Simulation summary

Formula; Space group; Case; Method; Lowest zone-centre optic mode frequency (negative when imaginary) [cm⁻¹]
Sc5Co; C2/m; -; PET-OMat-S (machine-learned potential); 101.3
Cu2HfSe5Sr2; C2/m; -; PET-OMat-S (machine-learned potential); 45.28
CsInTe2; Ama2; -; PET-OMAD-S (machine-learned potential); 18.07
Be3ZnS2Te2; P3m1; -; SevenNet-0 (machine-learned potential); 37.63
AsAu3Cd2O6; C2/m; -; MACE-MPA-0 (machine-learned potential); 19.66
tetragonal CHN; -; -; PET-OMat-S+D3(BJ) (machine-learned potential); 194.8
Co2MnNi4Pt; P4/mmm; -; DFT (LDA); 126.0
AgGa2Sc2; P4/mbm; -; hybrid DFT (HSE06); 64.40
HgS4Zn3; P3m1; biaxially strained by +1% in the (0001) plane; DFT (r2SCAN); 28.77
Hg3Mg2S5; I-4m2; -; DFT (PBEsol); 23.96
Cd3ZnSe2Te2; R3m; -; Stillinger-Weber (force field); 40.92
PoSZr; Pnma; -; rVV10; 15.37